Sc4SiAsS2 [P2/m], Zn substituting for Si, 1 in 4 by MACE-MPA-0 (machine-learned potential) -> substitutional energy 1.12 eV
La₄NiGa₃ [Pmm2], Zr at the La position (9-fold site), 1 in 16 by HSE06 -> substitutional energy 0.62 eV
Cr3Si-type V₃As, Ti at the vanadium position, 1 in 24 by r2SCAN+SOC (remark: doubtful: it includes the strain energy of another functional's geometry) -> substitutional energy 0.22 eV
ordered In₀.₁₂₅Ga₀.₈₇₅P [Amm2], As at the P position (site 3 of 4), 1 in 16 by r2SCAN+D4 -> substitutional energy 0.17 eV